compound & case & theory & remark & net Ru atom uptake per ALD cycle at 100 °C [atoms/nm²] \\
\hline
thermal Ru ALD (precursor: Ru(TMM)(CO)$_3$, first reactant: O$_2$, second reactant: H$_2$, substrate: Ru(10$\bar{1}$5)) & doses: 10 Pa for 2 s then 100 Pa for 10 s then 100 Pa for 10 s, with 5 s purges, tmm: trimethylenemethane & a mean-field microkinetic model on r2SCAN+rVV10//rev-vdW-DF2 (worse than guessing on published processes) & this model missed its lab check; every site acts as a step edge in the model; the precursor already loosens a ligand as it lands; the model has no sink for the precursor's carbon, so any that stays limits growth; no growth of Ru; that may be false, as this functional puts deposition too far uphill; not yet steady & 0.022 \\